Calculated properties

| Compound | Symmetry | Functional | Result |
|---|---|---|---|
| Cs2InPuBr6 | P21/c | r2SCAN+U | electric field gradient (EFG) V_zz at cesium nuclei -2.05 ×10²¹ V/m²; Cs quadrupolar asymmetry parameter η_Q 0.68; abs(C_Q) for Cs 0.170 MHz; highest zero-field quadrupole resonance frequency of the Cs nuclei 0.035 MHz; electric field gradient (EFG) V_zz at indium nuclei 0.80 ×10²¹ V/m²; In quadrupolar asymmetry parameter η_Q 0.14 |
| Ca3 S2 Te1 | Immm | r2SCAN+rVV10 | electric field gradient (EFG) V_zz at tellurium nuclei 5.07 ×10²¹ V/m²; Te quadrupolar asymmetry parameter η_Q 0.13; electric field gradient (EFG) V_zz at sulfur nuclei 0.84 ×10²¹ V/m²; S quadrupolar asymmetry parameter η_Q 0.89; abs(C_Q) for S 1.41 MHz; highest zero-field quadrupole resonance frequency of the S nuclei 0.793 MHz |
| Ac1 Mg2 N4 Nb1 | Pmn21 | r2SCAN | electric field gradient (EFG) V_zz at niobium nuclei 6.11 ×10²¹ V/m²; Nb quadrupolar asymmetry parameter η_Q 0.78; abs(C_Q) for Nb 47.3 MHz; highest zero-field quadrupole resonance frequency of the Nb nuclei 7.47 MHz |
| Cu4 Ga3 Mg2 | Cmce | r2SCAN | electric field gradient (EFG) V_zz at magnesium nuclei 0.93 ×10²¹ V/m²; Mg quadrupolar asymmetry parameter η_Q 0.53; abs(C_Q) for Mg 4.49 MHz; highest zero-field quadrupole resonance frequency of the Mg nuclei 1.28 MHz |
| Cu1 Fe2 Ga1 | I4/mmm | r2SCAN | electric field gradient (EFG) V_zz at iron nuclei 3.98 ×10²¹ V/m²; Fe quadrupolar asymmetry parameter η_Q 0.00; electric field gradient (EFG) V_zz at copper nuclei -4.51 ×10²¹ V/m²; Cu quadrupolar asymmetry parameter η_Q 0.00; abs(C_Q) for Cu 24.0 MHz; highest zero-field quadrupole resonance frequency of the Cu nuclei 12.0 MHz |
| Fe1 Hf1 Zn11 | C2/m | r2SCAN | electric field gradient (EFG) V_zz at hafnium nuclei -13.4 ×10²¹ V/m²; Hf quadrupolar asymmetry parameter η_Q 0.11; abs(C_Q) for Hf 1090 MHz; highest zero-field quadrupole resonance frequency of the Hf nuclei 233 MHz; electric field gradient (EFG) V_zz at iron nuclei 1.06 ×10²¹ V/m²; Fe quadrupolar asymmetry parameter η_Q 0.38 |
| KBiP4O12 | P21 | r2SCAN | electric field gradient (EFG) V_zz at potassium nuclei -2.34 ×10²¹ V/m²; K quadrupolar asymmetry parameter η_Q 0.94; abs(C_Q) for K 3.41 MHz; highest zero-field quadrupole resonance frequency of the K nuclei 1.94 MHz; electric field gradient (EFG) V_zz at bismuth nuclei 4.77 ×10²¹ V/m²; Bi quadrupolar asymmetry parameter η_Q 0.61 |
| Ge2 In1 Pd8 | C2/m | r2SCAN | electric field gradient (EFG) V_zz at indium nuclei 6.12 ×10²¹ V/m²; In quadrupolar asymmetry parameter η_Q 0.51; abs(C_Q) for In 114 MHz; highest zero-field quadrupole resonance frequency of the In nuclei 18.6 MHz; electric field gradient (EFG) V_zz at germanium nuclei 5.98 ×10²¹ V/m²; Ge quadrupolar asymmetry parameter η_Q 0.25 |